A neutral missing Na atom in Fr2NaAsBr6 (Fm-3m) (40-atom supercell) was studied in r2SCAN meta-GGA, where its theoretical largest eigenvalue gap in the neighborhood of the Fermi level equals 2.519 eV and its theoretical gap between the highest occupied and lowest unoccupied levels equals 0.000 eV.
the cadmium zinc telluride Cd5Zn2Te7 (R3m) was studied in HISS, where its theoretical largest eigenvalue gap in the neighborhood of the Fermi level equals 1.877 eV and its theoretical gap between the highest occupied and lowest unoccupied levels equals 1.877 eV.